{"compound": "antipolar orthorhombic (Pbca) HfO2 with uncompensated vacancies on 3.12% of the O sites", "system": "clamped to the polar phase's (111) plane at 0% biaxial strain, in its own lowest orientation, Hf32O62 cell", "method": "r2SCAN+rVV10", "remark": "not checked against measurements", "shortest cell edge in the pseudocubic setting [Å]": 4.999, "intermediate edge length of the pseudocubic cell [Å]": 5.027, "longest pseudocubic lattice parameter [Å]": 5.224}
{"compound": "amorphous SiO2 with 4.1 OH per nm²", "system": "reaction O-H* + O-In(OH)2* → (O)2In(OH)* + H2O (condensation; following O-H* + InMe3 → O-InMe2* + CH4 and then O-InMe2* + H2O → O-InMe(OH)* + CH4 and then O-InMe(OH)* + H2O → O-In(OH)2* + CH4; the grafted In is bonded to one O and one OH of the surface), 1.45 nm² cell", "method": "transition-state theory on HSE06-D3(BJ)//r2SCAN+rVV10 with a CCSD(T) cluster correction", "remark": "not checked against measurements; one patch of a glass that a learned potential made; the products lie above the transition state", "common logarithm of the barrier-crossing rate coefficient in s⁻¹ at 100 °C": 10.3, "common logarithm of the barrier-crossing rate coefficient in s⁻¹ at 200 °C": 10.8, "common logarithm of the barrier-crossing rate coefficient in s⁻¹ at 300 °C": 11.1, "common logarithm of the barrier-crossing rate coefficient in s⁻¹ at 400 °C": 11.4}
{"compound": "parallel-stacked bilayer GaSe in the AbbA BccB configuration", "system": "at -2% biaxial strain, sites lettered from the bottom, anions in capitals", "method": "r2SCAN+rVV10", "remark": "not checked against measurements", "vertical distance between the nearest atomic planes of adjacent layers [Å]": 3.342, "electrostatic potential jump from the vacuum below to the vacuum above [mV]": -17.4, "interlayer shear mode (SM) frequency for rigid layers [cm⁻¹]": 12.4, "interlayer breathing frequency ωLB in the rigid-layer model [cm⁻¹]": 24.0, "average electrostatic potential at the top-layer atoms relative to the bottom-layer atoms [mV]": -17.7, "Δne transferred from the lower to the upper layer [×10¹² cm⁻²]": 0.59}
{"compound": "zircon-type ZrSiO4", "system": "Li interstitial, in the lowest form on its migration path", "method": "HSE06", "remark": "not checked against measurements", "relaxation volume (charge state +1, electron reservoir at the VBM) [Å^3]": 4.0, "V_rel (q = +1, EF = CBM) [Å^3]": 8.4}
{"compound": "O vacancy with added H near the interface of monoclinic HfO2(001) on amorphous SiO2", "system": "0.7 Å into the monoclinic HfO2 from interface 1", "method": "r2SCAN", "remark": "one site in one model; the defect moves or rebonds away from this site; the passivant doesn't stay bonded at the defect; includes a wider rearrangement of the stack; its depth differs with its charge; not checked against measurements", "binding energy (positive if bound) relative to a free H atom (Fermi level at the VBM of monoclinic HfO2) [eV]": 4.64, "binding energy (positive if bound) relative to a free H atom (Fermi level at mid-gap of monoclinic HfO2) [eV]": 2.34}
{"compound": "CoSi2 (cobalt disilicide)", "space_group": "Fm-3m", "system": "Co-site Ca, rich limits set by the pure elements or spontaneous vacancies, ignoring other compounds", "method": "r2SCAN", "remark": "not checked against measurements", "Ca impurity formation energy in the Co-rich limit, referenced to bulk Ca [eV]": 4.66, "Ca impurity formation energy in the Si-rich limit, referenced to bulk Ca [eV]": 3.43}
{"compound": "clean GaAs (110)", "system": "reaction Si2H6(g) → SiH3* + SiH3* (dissociative adsorption; SiH3 goes to the Ga atom and SiH3 to the As atom) at two top atoms that face each other across a trough (bare Ga and bare As), 1.35 nm² cell", "method": "r2SCAN+rVV10", "zero-point vibrational contribution to the activation energy out of the adsorbed precursor state [eV]": -0.04, "ΔE_ZPE of the TS with respect to the separated reactants [eV]": -0.01, "zero-point vibrational contribution to ΔE_ads in the pre-reaction state [eV]": 0.03, "zero-point energy correction to the reaction energy from the separated reactants to the product [eV]": 0.05}
{"compound": "GaN(0001) with 3 F per 4 outermost Ga atoms, after adsorbing 3.8 HF per nm²", "system": "removal of one surface atom as GaF3(g), 1.05 nm² cell", "method": "HSE06//r2SCAN+rVV10", "remark": "not checked against measurements; a rebuilt layer, which a real surface needn't reach; an upper bound; the polar slab has an unscreened field", "E_rem, lowest value among the sites found, any ligands sourced from the surface [eV]": 3.33}
{"compound": "cubic yttrium sesquioxide", "space_group": "Ia-3", "system": "Y-site Al adjacent to an O vacancy, charge -1, spin 1/2, on the Y site with 6 O at a mean 2.28 Å, about C1 symmetry", "method": "PBEsol on HSE06 geometries", "net spin magnetization summed over all Al sites [electrons]": 0.12, "net spin magnetization summed over all O sites [electrons]": 0.28, "net spin magnetization summed over all Y sites [electrons]": 0.60}
{"compound": "fluorinated wurtzite ZnO(10-10), with 11.9 F per nm²", "system": "surface O atom (bonded to 2 Zn, and to Si of the adsorbate; 1.5 Å below the adsorbate-free surface's top heavy atom) beside reacted SiHCl3 (split into Cl2HSi (on O) and Cl (on Zn)), coverage 0.75 per nm²", "method": "r2SCAN ΔSCF on r2SCAN+rVV10 geometries", "remark": "its lab check passed, but had no case like this; the surface is metastable, as it has a lower form; other products may be lower", "O 1s binding energy (referenced to the vacuum level of the adsorbate-free surface, calibrated to one measured line) [eV]": 538.75, "O 1s BE shift from the substrate signal [eV]": 1.58, "O 1s CLS in the initial-state approximation, relative to the substrate peak [eV]": 0.76, "final-state term of ΔEB(O 1s) relative to the substrate peak [eV]": 0.82}
{"compound": "bare Co(0001)", "system": "ordered monolayer of the thiol C12H10S (R-SH → RS* + ½ H2, R = biphenyl-4-yl), 3.81 molecules per nm², 2 per cell", "method": "BEEF-vdW on rev-vdW-DF2 geometries", "remark": "not checked against measurements; uncertain by about 0.2 μB", "coating-induced spin moment change of the ferromagnetic slab [μB per molecule]": -0.5}
{"compound": "the reaction Rh(CH2CHCH2)3* → Rh(CH2CHCH2)2(CH2CHCH)* + H* on Rh(111)", "method": "RPBE//rev-vdW-DF2", "remark": "the barrier may be far too high, as the path may not begin at the reactant's lowest pose; it probably has a faster way to split; the reactant is unbound in this method, so this means little", "reaction barrier measured from the adsorbed reactant [eV]": 0.63}
{"compound": "wurtzite beryllium monoxide", "system": "Ag interstitial", "method": "DD-RSH-CAM", "nearest-neighbour distance dNN of Ag (neighbour: O), charge +3 [Å]": 1.81, "nearest-neighbour distance dNN of Ag (neighbour: O), charge +2 [Å]": 1.90, "nearest-neighbour distance dNN of Ag (neighbour: O), charge +1 [Å]": 1.99}
{"compound": "Mo(110) with O occupying threefold hollows at half-monolayer coverage, (2×1)", "system": "band of the S-H stretch of SH bonded to three Mo (one mode per cell) at the reacting site after the step H2S → SH* + H* (H2S dissociates at a bond to H), 1.1 nm² cell", "method": "PBEsol", "remark": "not checked against measurements; the product may have lower forms", "surface-normal component of the infrared intensity per cell [km/mol]": 1.0}
{"compound": "ferroelectric orthorhombic hafnium(IV) oxide", "system": "Hf-site Zr adjacent to Hf-site Zr, charge -1, spin 1/2, about C1 symmetry, nucleus: Hf with 7 O at 2.04 to 2.27 Å, 3.52 Å from the atom with the most spin", "method": "r2SCAN on HSE06 geometries", "remark": "the electron may be partly the host's own", "integrated spin magnetization in the atom's Voronoi volume [electrons]": 0.002}
{"compound": "the aqueous cleavage of the Si-O bond of SiF3-OSiH3 (a cluster model of SiO2) by OH⁻", "system": "6 further explicit waters, etchant at 1 mol/L, associative path", "method": "B3LYP-D4/C-PCM", "remark": "this method missed its lab check", "ΔG at 25 °C from the lower to the upper of the two points defining the ωB97M-V barrier [kJ/mol]": 50.6}
{"compound": "Ta-N scission by HCl at an oxidized Ta nitride surface (aqueous, cluster model TaO(OH)2-NHTaO(OH)2)", "system": "3 further explicit waters, etchant at 1 mol/L, its parts already together, a path on which the metal first binds the new group", "method": "PBE0-D3(BJ)/SMD//B3LYP-D4", "remark": "this method missed its lab check; the change with temperature is unreliable; the metal has fewer neighbors than in many solids, so may react far more easily than its film; the metal may hold too few waters; ωB97M-V's barriers on metals are below measured ones; forms with a further bridge, which can be much lower, were left out", "base-10 logarithm of the per-bond Eyring rate in s⁻¹ at 80 °C and a pre-associated etchant concentration of 1 mol L⁻¹": 6.6}
{"compound": "amorphous In-Ga-O with In:Ga = 2:1", "system": "O atom (bonded to 4 In; 3.19 Å from the defect) at interstitial H (charge +1; as a hydroxyl; nearest metals In at 2.3 Å, Ga at 2.4 Å, Ga at 2.7 Å, In at 3.0 Å and In at 3.2 Å)", "method": "r2SCAN", "remark": "not checked against measurements; a learned potential made the glass; without the cell's charged background, about 0.2 eV higher per unit of positive charge; with the core hole its sign may differ", "O 1s binding energy shift in the initial-state approximation, relative to the O mean in the pristine film [eV]": 0.14, "O 1s binding energy shift in the initial-state approximation, relative to the same atom without the defect [eV]": 0.10}
{"compound": "MoSi2 (moly disilicide)", "space_group": "I4/mmm", "system": "vacancy-assisted La migration, on Si's site, paired with a vacancy of Si, rich limits set by the pure elements or spontaneous vacancies, ignoring other compounds", "method": "r2SCAN", "remark": "this method missed its lab check; may not be converged with the cell's size; diffusion in real samples may be far faster", "Mo-rich activation energy for diffusion via equilibrium vacancies [eV]": 1.20, "Si-rich activation energy for diffusion via equilibrium vacancies [eV]": 1.90}
{"compound": "GaSb (space group F-43m) doped with 2.7×10²⁰ cm⁻³ Be occupying 1.56% of the Ga sublattice", "system": "periodic array of neutral dopants, at the undoped r2SCAN+rVV10 lattice, no spin-orbit coupling", "method": "LAK on r2SCAN geometries", "remark": "the same calculation in HSE06 missed its lab check", "calculated band-gap change ΔEg for jellium hole doping of the pure host to the same carrier concentration [eV]": -0.003, "absorption-edge upshift ΔE (undoped host + jellium, same hole concentration p) [eV]": 0.317, "optical effective mass of the undoped host with the same number of holes in a jellium background [m₀]": 0.311, "unscreened plasma energy Ep of the host crystal with the same hole density compensated by jellium instead of dopant ions [eV]": 1.10}
{"compound": "bare monoclinic ZrO2(-111)", "system": "O atom (bonded to 2 O, and to Zr of the surface) of intact adsorbed O3, coverage 0.75 per nm²", "method": "r2SCAN ΔSCF on r2SCAN+rVV10 geometries", "remark": "not checked against measurements", "initial-state part of the O 1s shift (relative to O bonded to 2 O in gaseous O3) [eV]": -3.94}
{"compound": "the gas-phase protolysis RuO(OH)2F2 + H2O → RuO(OH)3F + HF", "method": "transition-state theory with Eckart tunneling on ωB97M-V//ωB97X-D3(BJ)", "remark": "this method missed its lab check on rates", "log10 k_HPL at 100 °C (k in cm³/molecule/s)": -17.4, "log10 k_HPL at 200 °C (k in cm³/molecule/s)": -16.7, "log10 k_HPL at 300 °C (k in cm³/molecule/s)": -16.1, "log10 k_HPL at 400 °C (k in cm³/molecule/s)": -15.7}
{"compound": "alpha-aluminum(III) oxide", "space_group": "R-3c", "system": "O-site C adjacent to Al-site La, charge +1, spin 1/2, about C1 symmetry, nucleus: La with 9 O at 2.16 to 2.99 Å and 1 C at 2.38 Å, part of the defect, 2.38 Å from the atom with the most spin", "method": "HSE06", "remark": "this charge is never the stable one; the isotropic part lacks core polarization", "¹³⁹La isotropic hyperfine coupling constant [MHz]": -27.7, "lanthanum-139 axial hyperfine parameter b (with A∥ = a + 2b) [MHz]": 15.7}
{"compound": "amorphous Ga-Zn oxide (Ga:Zn = 1:1)", "system": "Ga atom (bonded to 4 O; 3.25 Å from the defect) at an O vacancy (charge 0; the missing O was bonded to 2 Ga and 1 Zn; nearest metals Ga at 1.2 Å, Ga at 1.6 Å, Zn at 2.1 Å, Zn at 2.8 Å and Ga at 3.2 Å)", "method": "LAK on r2SCAN geometries", "remark": "such values missed their lab check; a learned potential made the glass", "C_Q (e²qQ/h) of ⁷¹Ga [MHz]": 15.4}
{"compound": "a free-standing (110) film of 6 cation layers cut from tetragonal (P42/nmc) Hf0.5Zr0.5O2", "system": "indexed on a 3.6 × 3.6 × 5.2 Å cell, Hf and Zr in alternate planes, with 1 × (3 O replaced by 2 N) on each face per 26 Å² cell", "method": "PBEsol on r2SCAN+rVV10 geometries", "remark": "not checked against measurements; the bare film is only metastable; it may have no barrier to the lower form; only metastable", "formation energy from the clean slab per 2 N substituted for 3 O (NH3 consumed, H2O released, negative if exothermic) [eV]": 4.536}
{"compound": "interstitial hydrogen near the interface between amorphous La2O3 and the underlying amorphous SiO2", "system": "1.6 Å into the amorphous La2O3 from interface 2, bonded to 1 La + 1 O at charge +1, bonded to 4 La at charge -1", "method": "HSE06", "remark": "one site in one model; shallow levels aren't counted; includes a wider rearrangement of the stack; its depth differs with its charge", "thermodynamically stable charge state with EF at the valence band maximum of amorphous La2O3 [e]": 1, "q at EF = E_CBM of amorphous La2O3 [e]": -1}
{"compound": "conversion of cyclo[C(CH3)(SiI3)CHCHCHCH]* to cyclo[C(CH3)(SiI2)CHCHCHCH]* plus I* on the (210)-oriented, Si-terminated HfSi slab (axes b < c < a)", "method": "optB88-vdW//rev-vdW-DF2", "remark": "the same calculation in rev-vdW-DF2 missed its lab check; the barrier may be too low, as DFT didn't follow the whole path; it probably has a faster way to split; the top lies below the separated reactants or products", "transition-state energy referenced to the vapour-phase reactant [eV]": -2.49}
{"compound": "Zn-doped GaN (P63mc, 6.25% of Ga sites substituted, 2.7×10²¹ cm⁻³)", "system": "periodic array of neutral dopants, at the undoped r2SCAN lattice, no spin-orbit coupling", "method": "HSE06 on r2SCAN geometries", "remark": "not checked against measurements; unreliable, as the coarse k-mesh may polarize the carriers falsely; its carriers are neither clearly free nor bound", "CB edge exchange splitting (minority spin minus majority spin) [eV]": 0.027}
{"compound": "breaking of the Si-O bond in a cluster model of SiO2, Si(OH)F2-OSiH3, on reaction with OH⁻ in the aqueous phase", "system": "6 further explicit waters, etchant at 1 mol/L, associative path", "method": "LC-ωPBE-D3(BJ)/SMD//B3LYP-D4", "remark": "this method missed its lab check", "Gibbs free energy of the product complex relative to the separated reactants at 25 °C [kJ/mol]": -30.9}
{"compound": "decomposition of SiH2Cl2* to SiH2Cl* + Cl* over Ni/Si-terminated NiSi(111) in the presence of coadsorbed CH2CHCH2 (1.7 nm⁻²)", "system": "1.16 nm² cell", "method": "optB88-vdW//rev-vdW-DF2", "remark": "the same calculation in rev-vdW-DF2 missed its lab check on clean surfaces' barriers; any barrier to entering the layer is left out; the saddle is mainly another motion than the bond's breaking", "transition-state energy referenced to the vapour-phase reactant [eV]": -0.36}
{"compound": "amorphous In-Ga-Zn oxide (In:Ga:Zn = 2:3:1)", "system": "Ga atom (bonded to 4 O; 3.68 Å from the defect) at an O vacancy with one H 3.0 Å away (charge -1; as H on metal; the missing O was bonded to 2 Ga and 1 Zn; the metals nearest to the vacant site are Zn at 1.8 Å, In at 2.0 Å, In at 2.5 Å, Ga at 3.3 Å and Ga at 3.5 Å)", "method": "r2SCAN", "remark": "not checked against measurements; a learned potential made the glass; metals trap two of the electrons, and in HSE06 such forms are almost never as stable as charge +1; includes a lasting rearrangement of the glass; without the cell's charged background, about 0.2 eV higher per unit of positive charge; with the core hole its sign may differ", "Ga 1s binding energy shift in the initial-state approximation, relative to the Ga mean in the pristine film [eV]": 0.11, "Ga 1s binding energy shift in the initial-state approximation, relative to the same atom without the defect [eV]": 0.15}
{"compound": "amorphous In-Ga-Zn-O (In:Ga:Zn = 2:1:3)", "system": "O atom (bonded to 2 In and 2 Zn; 2.77 Å from the defect) at interstitial H (charge -1; as H on metal; nearest metals Zn at 1.6 Å, Zn at 1.7 Å, Zn at 2.8 Å, Zn at 2.8 Å and Ga at 3.0 Å)", "method": "r2SCAN", "remark": "such values missed their lab check; a learned potential made the glass; usually not the lowest form at this charge", "¹⁷O C_Q [MHz]": -2.88, "η (EFG)": 0.08}